{"formula": "a-InGaZnO (In:Ga:Zn = 3:2:1)", "case": "In atom (bonded to 5 O at 2.08 to 2.18 Å), defect-free, quenched sample 6", "xc": "r2SCAN with semicore states", "remark": "such values missed their lab check, which had only other elements; a learned potential made the glass", "¹¹⁵In NMR quadrupolar coupling parameter C_Q [MHz]": -109}
{"formula": "amorphous In-Zn mixed oxide with a molar In-to-Zn ratio of 2:1", "case": "In atom (bonded to 6 O at 2.14 to 2.42 Å), defect-free, quenched sample 8", "xc": "r2SCAN with semicore states", "remark": "such values missed their lab check, which had only other elements; a learned potential made the glass", "¹¹⁵In NMR quadrupolar coupling parameter C_Q [MHz]": 236}
{"formula": "amorphous In-Zn oxide (In:Zn = 5:1)", "case": "In atom (bonded to 5 O; 2.57 Å from the defect) at an O vacancy (charge +2; the missing O was bonded to 3 In and 1 Zn; nearest metals Zn at 2.1 Å, In at 2.4 Å, In at 2.5 Å, In at 2.6 Å and In at 3.1 Å)", "xc": "HSE06 on r2SCAN geometries", "remark": "such values missed their lab check, which had only other elements; a learned potential made the glass; the sign means little, as η is near 1", "¹¹⁵In NMR quadrupolar coupling parameter C_Q [MHz]": 177}
{"formula": "amorphous In-Ga mixed oxide with a molar In-to-Ga ratio of 2:1", "case": "In atom (bonded to 5 O; 3.57 Å from the defect) at an O vacancy holding two H (charge +2; as one H on metal and a hydroxyl; the missing O was bonded to 2 In and 1 Ga; nearest metals Ga at 1.9 Å, In at 2.2 Å, In at 2.2 Å, In at 3.4 Å and In at 3.7 Å)", "xc": "HSE06 on r2SCAN geometries", "remark": "such values missed their lab check, which had only other elements; a learned potential made the glass", "¹¹⁵In NMR quadrupolar coupling parameter C_Q [MHz]": -186}